{"compound": "vacant oxygen site near the boundary between the Al₂O₃ overlayer and indium-terminated InP(001)", "system": "1.1 Å into the amorphous Al2O3 from interface 1, the upper cation-terminated (001) face of InP against Al2O3, at a site bonded to 2 Al + 1 In", "method": "r²SCAN", "remark": "one site in one model; shallow levels aren't counted; a lower structure may be missing", "q(EF = E_VBM), InP [e]": 2, "most stable defect charge when the Fermi energy is at the bottom of the InP conduction band [e]": 0.00}